GaS in R-3m, #166 by PBE+D3(BJ) => me* 0.19 mₑ